α-AlF3 [R-3c], As(F), in the growth that favours it most, with chemical potentials relative to the elements of 0 eV for As and -4.75 eV for F | r2SCAN with HSE06 band edges (remark: not converged with the cell's size; not checked against measurements) | defect formation energy at the valence band maximum (q = +1): -0.18 eV | defect formation energy at the valence band maximum (q = 0): 5.27 eV | defect formation energy at the valence band maximum (q = -1): 12.66 eV | defect formation energy at the valence band maximum (q = -2): 21.96 eV | E_form (EF at midgap): 5.08 eV
low quartz (SiO2), Ar(i), in the growth that favours it most, with chemical potentials relative to the elements of 0 eV for Ar | r2SCAN with HSE06 band edges (remark: a lower state may be missing; not checked against measurements) | defect formation energy at the valence band maximum (q = 0): 3.08 eV | E_form (EF at midgap): 3.08 eV
B-Ta2O5 [C2/c], Hf on Ta's site, in the growth that favours it most, with chemical potentials relative to the elements of -9.21 eV for Hf and -8.07 eV for Ta | r2SCAN with HSE06 band edges (remark: not checked against measurements) | defect formation energy at the valence band maximum (q = +1): 1.47 eV | defect formation energy at the valence band maximum (q = -1): 3.00 eV | E_form (EF at midgap): 0.63 eV
monoclinic As2Se3, Si(i), in the growth that favours it most, with chemical potentials relative to the elements of -1.05 eV for Si | r2SCAN+rVV10 with HSE06 band edges (remark: a lower state may be missing; not checked against measurements) | defect formation energy at the valence band maximum (q = +3): 0.92 eV | defect formation energy at the valence band maximum (q = +2): 0.24 eV | defect formation energy at the valence band maximum (q = +1): 1.04 eV | defect formation energy at the valence band maximum (q = 0): 1.79 eV | E_form (EF at midgap): 1.79 eV
rutile (TiO2), Si(O), in the growth that favours it most, with chemical potentials relative to the elements of -1.65 eV for Si and -3.71 eV for O | r2SCAN with HSE06 band edges (remark: not checked against measurements) | defect formation energy at the valence band maximum (q = +4): -9.16 eV | defect formation energy at the valence band maximum (q = +3): -5.94 eV
diamond-cubic Ge [Fd-3m], O(Ge), in the growth that favours it most, with chemical potentials relative to the elements of -2.73 eV for O and 0 eV for Ge | r2SCAN with HSE06 band edges (remark: an unsure finite-size correction; the defect may not keep this charge in a larger cell; not checked against measurements) | defect formation energy at the valence band maximum (q = -3): 5.19 eV | defect formation energy at the valence band maximum (q = -4): 6.41 eV
hafnium zirconium oxide HfZrO4 [Cmmm], Gd(Zr), in the growth that favours it most, with chemical potentials relative to the elements of -7.92 eV for Gd and -9.04 eV for Zr | r2SCAN with HSE06 band edges + a polaron self-interaction correction (remark: the host itself is unstable; the chemical potentials are unsure; the guest's 4f shell is frozen; not checked against measurements) | defect formation energy at the valence band maximum (q = 0): 2.21 eV
gallium aluminum nitride GaAl7N8 [Cm], Mg(Al), an ordered alloy, on the 2a site with 4 N neighbours at a mean 1.90 Å, in the growth that favours it most, with chemical potentials relative to the elements of -0.85 eV for Mg and -2.23 eV for Al | r2SCAN with HSE06 band edges (remark: not checked against measurements) | defect formation energy at the valence band maximum (q = -1): 3.13 eV | E_form (EF at midgap): 0.52 eV
zinc-blende AlAs [F-43m], F(As), in the growth that favours it most, with chemical potentials relative to the elements of -5.17 eV for F and -1.25 eV for As | r2SCAN with HSE06 band edges (remark: not checked against measurements) | defect formation energy at the valence band maximum (q = +2): 1.14 eV | defect formation energy at the valence band maximum (q = +1): 2.05 eV | defect formation energy at the valence band maximum (q = 0): 2.87 eV | defect formation energy at the valence band maximum (q = -1): 4.96 eV | defect formation energy at the valence band maximum (q = -2): 7.16 eV | E_form (EF at midgap): 2.87 eV
cubic SrTiO3 [Pm-3m], Nb on Ti's site, in the growth that favours it most, with chemical potentials relative to the elements of 0 eV for Nb and -1.53 eV for Ti | r2SCAN with HSE06 band edges + a hydrogenic model with r2SCAN's band mass (remark: not checked against measurements) | defect formation energy at the valence band maximum (q = 0): 0.13 eV
m-HfO2, As(i), in the growth that favours it most, with chemical potentials relative to the elements of 0 eV for As | r2SCAN with HSE06 band edges (remark: a lower state may be missing; not checked against measurements) | defect formation energy at the valence band maximum (q = +2): 0.14 eV | defect formation energy at the valence band maximum (q = +1): 2.31 eV | defect formation energy at the valence band maximum (q = 0): 7.02 eV | defect formation energy at the valence band maximum (q = -1): 10.53 eV | defect formation energy at the valence band maximum (q = -2): 15.15 eV | defect formation energy at the valence band maximum (q = -3): 19.15 eV
rutile SnO2 [P42/mnm], Zn on Sn's site, in the growth that favours it most, with chemical potentials relative to the elements of -2.18 eV for Zn and -3.41 eV for Sn | r2SCAN with HSE06 band edges (remark: the defect may not keep this charge in a larger cell; not checked against measurements) | defect formation energy at the valence band maximum (q = +2): 4.12 eV